Computed values

Crystal  Space group  Theory  Density of states within about 0.4 eV of the Fermi level [states/eV per atom]
PtPdAgGa  P4mm  DFT-PBEsol  0.261
Cu2O3Sr  Pmmn  hybrid DFT (HSE06)  0.230